- gas-phase dissociative electron attachment e⁻ + SnMe3(OPh) → SnMe3 + OPh⁻: r2SCAN-D4//ωB97X-D3(BJ) (remark: not checked against measurements) thermochemical threshold energy at 0 K 0.60 eV
- CCHCH(O)CHCHC* + O* -> CCHCHC(O)CHC* + OH* on Ru (10$\bar{1}$5): r2SCAN+rVV10//rev-vdW-DF2 (remark: not checked against measurements) reaction energy (each species adsorbed separately) -0.37 eV